crystal, symmetry, functional, remark, excess enthalpy over a mechanical mixture of I4mm CsRbGeBr4 and I4mm CsRbGeCl4 [meV per atom]
CsRbGeBr3Cl, I4mm, SCAN, doubtful: it includes the strain energy of another functional's geometry, 15.02